## InSb (F-43m) with Zn replacing 6.25% of the In atoms (9.0×10²⁰ cm⁻³), non-SOC calculation, ordered array of charge-neutral dopants, undoped r2SCAN+rVV10 cell parameters
HSE06 on r²SCAN geometries results
remark: not checked against measurements
free-hole density normalized to the dopant density (p/N_dop): 1
theoretical forbidden energy gap of the dopant-free host: 0.320 eV